Simulation summary

With r2SCAN+rVV10, we obtain for Sr2InGeSe5 [Cmc2_1, no. 36] a K0 of 44 GPa.